{"compound": "am-ZnSnO3", "method": "DD-PBE0 on r2SCAN+rVV10 cells", "remark": "a learned potential made the glass", "theoretical Eg (tail states included) [eV]": 3.04}
{"compound": "amorphous indium zinc oxide with In:Zn = 1:3", "method": "HISS", "remark": "a learned potential made the glass; larger cells give narrower gaps", "theoretical Eg including tail states [eV]": 2.94}
{"compound": "a-In-Ga-Zn-O with an In:Ga:Zn atomic ratio of 5:1:6", "method": "G₀W₀@r2SCAN", "remark": "a learned potential made the glass; larger cells give narrower gaps", "theoretical Eg including tail states [eV]": 2.51}
{"compound": "amorphous indium gallium oxide with In:Ga = 1:5", "method": "hybrid DFT (HSE06)", "remark": "a learned potential made the glass; this method's gaps are too narrow, to judge by measurements; larger cells give narrower gaps", "theoretical Eg including tail states [eV]": 3.12}
{"compound": "amorphous In-Ga-Zn oxide (In:Ga:Zn = 2:1:3)", "method": "HISS", "remark": "a learned potential made the glass; larger cells give narrower gaps", "theoretical Eg including tail states [eV]": 3.10}
{"compound": "amorphous In-Ga oxide (In:Ga = 2:1)", "method": "G₀W₀@r2SCAN", "remark": "a learned potential made the glass; larger cells give narrower gaps", "theoretical Eg including tail states [eV]": 2.74}
{"compound": "amorphous InGaZnO4", "method": "DD-RSH-CAM (Thomas-Fermi range)", "remark": "a learned potential made the glass; this method's gaps are too wide, to judge by measurements; larger cells give narrower gaps", "theoretical Eg including tail states [eV]": 4.22}
{"compound": "am-Na2Si2O5", "method": "DD-PBE0 on r2SCAN+rVV10 cells", "remark": "a learned potential made the glass", "theoretical Eg (tail states included) [eV]": 8.00}
{"compound": "a-In-Al-Zn-O with an In:Al:Zn atomic ratio of 1:1:1", "method": "DD-RSH-CAM (Thomas-Fermi range)", "remark": "a learned potential made the glass; not checked against measurements; this method's gaps are too wide, to judge by measurements on In-Ga-Zn oxides; larger cells give narrower gaps", "theoretical Eg including tail states [eV]": 4.79}
{"compound": "amorphous gallium zinc oxide with Ga:Zn = 1:5", "method": "G₀W₀@r2SCAN", "remark": "a learned potential made the glass; larger cells give narrower gaps", "theoretical Eg including tail states [eV]": 3.00}
{"compound": "amorphous In-Sn-Zn oxide (In:Sn:Zn = 1:1:1)", "method": "DD-PBE0", "remark": "a learned potential made the glass; not checked against measurements; larger cells give narrower gaps", "theoretical Eg including tail states [eV]": 2.83}
{"compound": "am-Ta3N5", "method": "HSE06 on r2SCAN+rVV10 cells", "remark": "a learned potential made the glass", "theoretical Eg (tail states included) [eV]": 2.33}
{"compound": "a-In-Ga-Zn-O with an In:Ga:Zn atomic ratio of 1:1:4", "method": "DD-PBE0", "remark": "a learned potential made the glass; larger cells give narrower gaps", "theoretical Eg including tail states [eV]": 3.28}
{"compound": "amorphous gallium zinc oxide with Ga:Zn = 1:2", "method": "DFT (r2SCAN)", "remark": "a learned potential made the glass; this method's gaps are too narrow, to judge by measurements; larger cells give narrower gaps", "theoretical Eg including tail states [eV]": 1.54}
{"compound": "a-In-Ga-Zn-O with an In:Ga:Zn atomic ratio of 1:3:2", "method": "DD-PBE0", "remark": "a learned potential made the glass; larger cells give narrower gaps", "theoretical Eg including tail states [eV]": 3.97}
{"compound": "amorphous gallium zinc oxide with Ga:Zn = 1:1", "method": "HISS", "remark": "a learned potential made the glass; larger cells give narrower gaps", "theoretical Eg including tail states [eV]": 3.86}
{"compound": "a-In-Ga-Zn-O with an In:Ga:Zn atomic ratio of 4:2:3", "method": "DD-PBE0", "remark": "a learned potential made the glass; larger cells give narrower gaps", "theoretical Eg including tail states [eV]": 3.07}
{"compound": "amorphous indium niobium oxide with In:Nb = 5:1", "method": "DD-PBE0", "remark": "a learned potential made the glass; not checked against measurements; larger cells give narrower gaps", "theoretical Eg including tail states [eV]": 3.34}
{"compound": "amorphous SiO2 with one OH group to six Si", "method": "r2SCAN on r2SCAN+rVV10 cells", "remark": "the glass is a bond-switching model", "theoretical Eg (tail states included) [eV]": 6.36}
{"compound": "a-In-Ga-Zn-O with an In:Ga:Zn atomic ratio of 4:1:1", "method": "DD-PBE0", "remark": "a learned potential made the glass; larger cells give narrower gaps", "theoretical Eg including tail states [eV]": 2.96}
{"compound": "amorphous indium zinc oxide with In:Zn = 1:1", "method": "DD-PBE0", "remark": "a learned potential made the glass; larger cells give narrower gaps", "theoretical Eg including tail states [eV]": 2.64}
{"compound": "amorphous indium gallium oxide with In:Ga = 3:1", "method": "hybrid DFT (HSE06)", "remark": "a learned potential made the glass; this method's gaps are too narrow, to judge by measurements; larger cells give narrower gaps", "theoretical Eg including tail states [eV]": 2.27}
{"compound": "a-In-Ga-Mg-O with an In:Ga:Mg atomic ratio of 1:1:1", "method": "hybrid DFT (HSE06)", "remark": "a learned potential made the glass; not checked against measurements; this method's gaps are too narrow, to judge by measurements on In-Ga-Zn oxides; larger cells give narrower gaps", "theoretical Eg including tail states [eV]": 2.93}
{"compound": "amorphous In-Sn oxide (In:Sn = 1:1)", "method": "HISS", "remark": "a learned potential made the glass; not checked against measurements; larger cells give narrower gaps", "theoretical Eg including tail states [eV]": 3.02}